1. polar Pca2_1 HfO2(111) slab between the (0001) faces of two ruthenium electrodes shorted together, 6 cation planes thick, hcp Ru strained to fit the film, abrupt single-domain model, polarization counted from cubic fluorite, polarized from bottom to top, with one O vacancy in the outermost layer at the bottom interface, one per 45 Å², neutral cell: r2SCAN+rVV10 (remark: not checked against measurements) distance from the emptied site to the nearest Ru (after relaxation) 1.78 Å, distance from the emptied site to the nearest O (after relaxation) 2.19 Å, distance from the emptied site to the nearest Hf (after relaxation) 2.02 Å